Q: What does SevenNet-0 (machine-learned potential) give for ordered Hf₀.₂₅Zr₀.₅Ti₀.₂₅Se₂ (P-4m2)?
A: The shear modulus (Hill average) is 17.87 GPa, the Young's modulus (Hill average) is 50.52 GPa, the elastic constant C11 is 120.9 GPa, the elastic constant C12 is 101.2 GPa, the elastic constant C13 is 73.68 GPa and the elastic constant C33 is 141.1 GPa.

Q: What does GFN1-xTB (tight binding) give for the ruthenium iridium oxide Ru₃IrO₈ (C2/m) ((001) plane strained biaxially by -1.5%)?
A: The energy relative to the unstrained cell is 3.771 meV/atom and the mean in-plane stress, positive in tension is -3.667 GPa.

Q: What does SevenNet-l3i5+D3(BJ) (machine-learned potential) give for the zinc thallium indium oxide ZnTlInO₄ (R3m)?
A: The lowest optical phonon at the zone centre (negative if imaginary) is 58.79 cm⁻¹.

Q: What does r2SCAN give for the magnesium manganese oxide Mg₃Mn₂O₆ (R-3c)?
A: The largest spin moment on one atom is 4.410 μB.